DFT results

stephanite (Ag$_5$S$_4$Sb), ε$_{biax}$ = -2% in the (010) plane by DFT (PBEsol) (remark: doubtful) -> orientationally averaged effective hole mass (harmonic average) 0.927 m₀
Mo$_2$Se$_7$TeW$_2$ (Pm), ε$_{biax}$ = +1.5% in the (100) plane by GFN1-xTB (tight binding) (remark: doubtful: it relaxed to a cell whose proportions differ from the given one's by over 8%) -> orientationally averaged effective hole mass (harmonic average) 0.465 m₀, E(ε) − E(0) 4.450 meV atom⁻¹, avg. in-plane stress (+ = tension) 2.387 GPa
CuLaSTe (P2$_1$/c), ε$_{biax}$ = -1.5% in the (010) plane by DFT (PBEsol) (remark: doubtful: the gap is so narrow that the bands may be inverted) -> orientationally averaged effective hole mass (harmonic average) 0.256 m₀
SnSiO4 (Cmmm), +0.5% biaxial strain in the (010) plane by DFT (PBEsol) -> orientationally averaged effective hole mass (harmonic average) 1.340 m₀
AgK$_2$S$_4$Ta (Fddd) by DFT (PBEsol) -> orientationally averaged effective hole mass (harmonic average) 1.283 m₀
Al$_2$GaN$_4$Sc (Cm) by DFT (PBEsol) -> orientationally averaged effective hole mass (harmonic average) 1.686 m₀
Ge$_8$SSe$_3$Te$_4$ (Pm), +2.4% [010] uniaxial strain by rev-vdW-DF2 -> orientationally averaged effective hole mass (harmonic average) 0.312 m₀, E(ε) − E(0) 2.022 meV atom⁻¹, σ (uniaxial, tension positive) 1.146 GPa
Pb2SSe (Amm2) by rev-vdW-DF2 -> orientationally averaged effective hole mass (harmonic average) 0.215 m₀
O$_2$Ti (P3$_2$21), ε$_{biax}$ = +1.5% in the (0001) plane by r2SCAN meta-GGA (remark: doubtful) -> orientationally averaged effective hole mass (harmonic average) 1.604 m₀ [lab value: unstrained O2Ti (anatase, I41/amd): hole mass 0.8 m_e (298 K)]
InS, two-dimensional crystal, +3.2% in-plane uniaxial strain perpendicular to the shortest lattice vector by DFT (PBEsol) (remark: doubtful) -> orientationally averaged effective hole mass (harmonic average) 3.410 m₀
Al$_6$As$_6$BP (Imm2) by DFT (PBE) -> orientationally averaged effective hole mass (harmonic average) 0.282 m₀
BrGe$_2$P, two-dimensional crystal, isotropic in-plane strain of -1% by r2SCAN meta-GGA -> orientationally averaged effective hole mass (harmonic average) 0.284 m₀
GeN$_4$Si$_2$ (Pm), ε$_{biax}$ = -1.2% in the (100) plane by DFT (PBEsol) -> orientationally averaged effective hole mass (harmonic average) 1.381 m₀
AlAs$_3$Ga$_3$P (Cm), ε$_{biax}$ = +0.8% in the (010) plane by r2SCAN meta-GGA -> orientationally averaged effective hole mass (harmonic average) 0.188 m₀, E(ε) − E(0) 1.409 meV atom⁻¹, avg. in-plane stress (+ = tension) 1.334 GPa
GaAlSb2 (Ima2) by optB88-vdW -> orientationally averaged effective hole mass (harmonic average) 0.102 m₀
magnesite (CMgO$_3$) by DFT-LDA -> orientationally averaged effective hole mass (harmonic average) 3.091 m₀